Simulation summary

We ran one-shot HSE06 on r²SCAN+rVV10 orbitals and geometries on an unsupported (111) nanosheet comprising 8 cationic layers of orthorhombic Pca21-ZrO2 (polar axis c, with 1 × (F⁻ added on the positive face and O replaced by F on the negative face) per 46 Å² cell) (remark: this method missed its lab check; the k-mesh can miss a band edge) and found that its bulk-based ionization potential (IP) of the positive polar face is 8.15 eV and its ionization energy from the bulk VBM at the negative polar surface is 7.86 eV.
We ran one-shot HSE06 on r²SCAN+rVV10 orbitals and geometries on an unsupported (110) nanosheet comprising 8 cationic layers of orthorhombic Pca21-Hf0.5Zr0.5O2 (polar axis c, Hf and Zr in alternate planes, with 3 HF taken up on each face per 37 Å² cell) (remark: not checked against measurements; sensitive to the arrangement of H; the k-mesh can miss a band edge) and found that its E_vac − E_VBM averaged over both surfaces is 8.68 eV, its electron affinity averaged over both surfaces is 2.73 eV and its calculated E_gap (counting any surface states) is 5.9 eV.
When a slab model of the monoclinic HfO2 (011) surface (P21/c, free-standing, 8 cation layers) (with 3 × (O replaced by NH) on each face per 37 Å² cell) is calculated with HSE06 on r²SCAN+rVV10 geometries (remark: this method missed its lab check; sensitive to the arrangement of H; the k-mesh can miss a band edge), the bulk-referenced ionization potential (average of the two surfaces) is 6.21 eV.